{"formula": "atomic O on O-precovered Mo(110) (9.1 O/nm²)", "case": "1.75 nm² of surface per periodic cell", "xc": "optB88-vdW//rev-vdW-DF2", "remark": "the same calculation in rev-vdW-DF2 missed its lab check on clean surfaces", "formation energy (against H2O(g) and H2(g)) [eV]": -1.37}